Simulation summary

When rhombohedral bismuth sulfide [R3̄m] is calculated with PBE+D3(BJ), the calculated bandgap is 0.6 eV. In experiments on Bi2S3 (Pnma), the band gap is 1.3 eV (direct).
When orthorhombic NbTaN₂ [Imm2] (-3% biaxial (100) strain at constant perpendicular cell length) is calculated with PBEsol, the calculated bandgap is 0.0 eV.
When cubic AlGaCu [F4̄3m] is calculated with r²SCAN, the calculated bandgap is 0.0 eV.
When trigonal Ga₃P₂As [P3m1] is calculated with PBE+D3, the calculated bandgap is 1.0 eV.
When HfZrO4 [Pc] (at 7.5 GPa) is calculated with HSE03, the calculated bandgap is 5.5 eV.
We ran PBE0 on cubic VInSr₂O₆ [Fm3̄m] and found that its calculated bandgap is 3.8 eV.
We ran revPBE on beta-manganese dioxide [P4₂/mnm] (+2% strain applied along the [001] axis) and found that its calculated bandgap is 0.0 eV. Experimentally, unstrained MnO2 (β, P42/mnm) has a band gap of 0.26 eV.
We ran PBEsol on tetragonal VZrC₂ [P4/mmm] (in the ZrTaC₂ lattice) and found that its calculated bandgap is 0.0 eV.
We ran r²SCAN on cubic SnZrSrBaO₆ [F4̄3m] (+2.4% biaxial (001) strain at constant perpendicular cell length) and found that its calculated bandgap is 4.5 eV.
We ran r2SCAN+rVV10 on trigonal Mo₂W [P3̄m1] (+3.6% biaxial (0001) strain at constant perpendicular cell length) and found that its calculated bandgap is 0.0 eV.
When monoclinic NiPdPt₂Si₄ [Pm] (at 20 GPa) is calculated with LDA, the calculated bandgap is 0.0 eV.
We ran PBE+D3 on rock-salt barium telluride [Fm3̄m] and found that its calculated bandgap is 1.4 eV.
When monoclinic Nb₂Zr₂Si₃Ge [Pm] is calculated with optB88-vdW, the calculated bandgap is 0.0 eV.
We ran PBEsol on tetragonal VAlSr₂O₆ [P4/mmm] and found that its calculated bandgap is 0.0 eV.
When trigonal Ti₂ZrSr₃O₉ [P3̄m1] is calculated with LDA, the calculated bandgap is 2.2 eV.
When tetragonal Cu₂OSe [P4̄m2] ((001) in-plane biaxial strain of +1.6%) is calculated with PBE, the calculated bandgap is 0.0 eV.